crystal & case & functional & remark & result \\
\hline
isolated system of one neutral ruthenium atom and one neutral gold atom & lowest electronic state found, relative to the separate atoms & scalar-relativistic ωB97M-V & not checked against measurements & energy relative to the separated atoms at R = 0.9 Å 428.9 eV; energy relative to the separated atoms at R = 1 Å 261.6 eV; energy relative to the separated atoms at R = 1.1 Å 162.8 eV; energy relative to the separated atoms at R = 1.2 Å 103.1 eV; energy relative to the separated atoms at R = 1.3 Å 66.03 eV; energy relative to the separated atoms at R = 1.4 Å 42.25 eV \\
isolated system of one neutral cobalt atom and one neutral zirconium atom & lowest electronic state found, relative to the separate atoms & scalar-relativistic Hartree-Fock & not checked against measurements & energy relative to the separated atoms at R = 0.6 Å 975.4 eV; energy relative to the separated atoms at R = 0.7 Å 534.5 eV; energy relative to the separated atoms at R = 0.8 Å 296.2 eV; energy relative to the separated atoms at R = 0.9 Å 171.1 eV; energy relative to the separated atoms at R = 1 Å 102.6 eV; energy relative to the separated atoms at R = 1.1 Å 63.15 eV \\